{"compound": "zinc-blende GaAs", "space_group": "F-43m", "system": "N on As's site next to a vacancy of Ga, charge -1, spin 1, about Cs symmetry, nucleus: As with 4 Ga at 2.45 to 2.49 Å, 4.09 Å from the atom with the most spin, mean of 2 alike", "method": "PBEsol on HSE06 geometries", "C_Q(⁷⁵As) [MHz]": 10.1, "integrated spin magnetization in the atom's Voronoi volume [electrons]": 0.038}